{"compound": "α-cristobalite SiO2(101) with 4.9 single silanols per nm²", "system": "Si atom (in C3H9O5Si; bonded to 3 O, and to O of the surface) of the adsorbed product of the step O-SiMe(OMe)2* + O3 → O-Si(OMe)2(OOOMe)* (earlier: SiMe(OMe)3 binds at O-H and loses OMe as MeOH), coverage 0.61 per nm²", "method": "r2SCAN+rVV10", "remark": "the product may have lower forms", "minimum bond distance r_min(Si–O) [Å]": 1.62, "maximum Si–O bond length [Å]": 1.65, "length of the Si-O bond to the substrate [Å]": 1.60, "perpendicular height above the outermost heavy atom of the adsorbate-free substrate [Å]": 1.2}